Simulation summary

| compound | theory | remark | enthalpy change of the reaction at 298 K [kJ mol⁻¹] |
|---|---|---|---|
| gas-phase reaction In(NEtMe) → In(NHMe) + C2H4 | r2SCAN-D4//PBE0-D3(BJ) | not checked against measurements | 91.7 |